Calculations on a lanthanum-for-molybdenum substitution (La_Mo) in MoP [P3m1, #156] (site fraction 1/18) with r²SCAN (remark: doubtful) yield a substitution energy of 2.6 eV.